Simulation summary

| Formula | Space group | Theory | net magnetic moment μ [μ_B/atom] |
|---|---|---|---|
| NiCu2GeP4 | P21 | r2SCAN+rVV10 | 0.00 |
| ScTiNi2Be18Si4 | I4/mcm | DFT (r2SCAN) | 0.00 |
| Li2InGaSe4 | I-4 | r2SCAN+rVV10 | 0.00 |
| CuCrTiO4 | P21 | r2SCAN+U | 0.00 |